r²SCAN gives Hf₃Ru₄Sn intermetallic [Pmmm, no. 47] a g(E_F) of 0.063 per eV per atom. r²SCAN gives BaCa₂LaCu intermetallic [P4/mmm, no. 123] a g(E_F) of 1.11 per eV per atom. r²SCAN predicts that ordered Mg₁.₅Zn₃.₅Ga [R-3m, no. 166] has a g(E_F) of 0.28 per eV per atom. r²SCAN gives BaNi4As2 [R-3m] a g(E_F) of 0.55 per eV per atom. r²SCAN predicts that the strontium scandium nickel arsenide Sr₂ScNi₃As₄ [P-4m2, no. 115] has a g(E_F) of 0.40 per eV per atom. r²SCAN gives Ca2Ni3IrSn4 [P-4m2] a g(E_F) of 0.45 per eV per atom. r²SCAN predicts that Zr2Ag4Zn3 [Fmmm] has a g(E_F) of 0.43 per eV per atom. r²SCAN predicts that the lanthanum nickel rhodium silicide La₂NiRh₃Si₄ [P-4m2, no. 115] has a g(E_F) of 0.67 per eV per atom. r²SCAN+U gives the sodium actinium manganese oxide NaAc₂MnO₆ [P2₁/c, no. 14] a g(E_F) of 0.65 per eV per atom. r²SCAN gives Sc2GaSi [Amm2] a g(E_F) of 0.61 per eV per atom. r²SCAN predicts that ScZr₂Co₃ intermetallic [P-3m1, no. 164] has a g(E_F) of 0.42 per eV per atom. r²SCAN predicts that the calcium titanium palladium arsenide Ca₂TiPd₃As₄ [P-4m2, no. 115] has a g(E_F) of 0.35 per eV per atom.